Simulation summary

Calculations on ScGa2AlN4 (Ama2) with hybrid DFT (HSE06) yield a calculated bandgap of 4.28 eV.
Calculations on substitutional Cl on the O site (ClO) in CaLa2O4 (Fd-3m) (1-in-16 replacement) with DFT (PBEsol) yield a net μ_spin per cell of 1 μ_B and a maximum atom-resolved spin moment of 0.090 μ_B.
Calculations on a neutral H interstitial defect (H_i) in Al5As3Se3 (Pm) (supercell size: 33 atoms) with hybrid DFT (HSE06) yield a calculated largest energy gap near the Fermi level of 2.318 eV and a calculated highest occupied to lowest unoccupied eigenvalue gap of 0.000 eV.
Calculations on Sn4Si4C3Ge5 (P1) with DFT (PBEsol) (remark: doubtful: it relaxed to a cell whose proportions differ from the given one's by over 8%) yield a N(E) within ~0.4 eV of E_F of 0.114 states/eV per atom.
With DFT (PBEsol), we obtain for Mg5CrSi6O18 (Ima2) (far pair) a net μ_spin per cell of 8 μ_B, a maximum atom-resolved spin moment of 3.203 μ_B and an energy change ΔE on forming the pair from isolated defects of -0.024 eV.
With DFT (PBEsol), we obtain for the Ti8Ir2Ga (110) surface (C2/m) (12.3-Å-thick slab) a N(E) within ~0.2 eV of E_F of 1.226 states/eV per atom.
With r2SCAN+rVV10, we obtain for a neutral Rh-on-Sc antisite in ScRh2NiB (P4/mmm) (30-atom cell) a N(E) within ~0.4 eV of E_F of 0.474 states/eV per atom, a spin polarization P close to the Fermi level of -30.17 %, a net μ_spin per cell of 3.606 μ_B and a maximum atom-resolved spin moment of 1.758 μ_B.
Calculations on a neutral vacancy on the As sublattice (VAs) in CsCuAs (C2/m) (supercell size: 36 atoms, reference: pure elements) with GAM (remark: doubtful: it includes the strain energy of another functional's geometry) yield a formation energy E_f of 0.96 eV.
Calculations on substitutional Zn on the Sn site (ZnSn) in rutile tin(IV) oxide (P42/mnm) (1-in-8 replacement) with DFT (r2SCAN) yield a ΔE_sub of 5.18 eV.
Calculations on Ni6AuAg3In2 (P3m1) with DFT (r2SCAN) yield a lattice constant a of 4.935 angstrom and a unit cell dimension c of 8.960 angstrom.
Calculations on ordered Ga0.5Al0.5P (P21/m) with DFT (r2SCAN) yield a lattice constant a of 6.671 angstrom, a b of 3.853 angstrom and a unit cell dimension c of 6.823 angstrom.
With DFT (r2SCAN), we obtain for a neutral Ru-on-P antisite defect (RuP) (next to 8 Ru and 1 Ti) in TiRu3P2 (Pmc21) (supercell size: 24 atoms) a N(E) within ~0.4 eV of E_F of 0.494 states/eV per atom.
With r2SCAN+rVV10, we obtain for Cd2MnSbO6 (C2/m) (remark: not the ground state) a maximum atom-resolved spin moment of 3.452 μ_B.
Calculations on substitutional Sr on the Rh site (SrRh) in Ti2Rh (I4/mmm) (1-in-9 replacement) with hybrid DFT (HSE06) yield a ΔE_sub of 7.15 eV.
Calculations on the KTiS2 (11-20) surface (R3m) (3.5-Å-thick slab) with r2SCAN+D3(BJ) (remark: doubtful: the cell's symmetry or starting geometry may have kept it from a lower structure) yield a N(E) within ~0.2 eV of E_F of 1.239 states/eV per atom.
Calculations on a neutral vacancy on the Sc sublattice (VSc) (next to 5 Cl and 1 Ni) in Sc7NiCl12 (R-3) (supercell size: 40 atoms, reference: pure elements) with MACE-MPA-0 (machine-learned potential) yield a formation energy E_f of 1.63 eV.